Simulation summary

Calculations on SnAg7 [Fm-3m, No. 225] with HSE12 (remark: without LO-TO splitting) yield a top optical phonon of 159 cm-1. With PBEsol, we obtain for Sn2PbZnP3Sb [P1, No. 1] ((100)-plane biaxial strain: +0.5%) (remark: without LO-TO splitting) a top optical phonon of 328 cm-1. With r2SCAN, we obtain for wurtzite cadmium(II) selenide [P63mc, No. 186] (under uniaxial strain of +0.75% in the [11-20] direction) (remark: without LO-TO splitting) a top optical phonon of 184 cm-1. With HSE06, we obtain for CuInLa2Si2 [P-6m2, No. 187] (remark: without LO-TO splitting) a top optical phonon of 374 cm-1. With PET-MAD-S 1.6 (machine-learned potential), we obtain for NbRb2SeCl5 [I4mm, No. 107] (remark: without LO-TO splitting) a top optical phonon of 347 cm-1. With r2SCAN, we obtain for La2P [Pnnm] (remark: without LO-TO splitting) a top optical phonon of 266 cm-1. Calculations on AuCuPd2Sc2 [Amm2, No. 38] (constrained to the Sc2Pd2AgAu lattice) with PET-MAD-S 1.6 (machine-learned potential) (remark: without LO-TO splitting) yield a top optical phonon of 231 cm-1. With SG4, we obtain for Ni3InSn2 [P6/mmm] (-3% biaxial strain in the (0001) plane) (remark: without LO-TO splitting) a top optical phonon of 292 cm-1.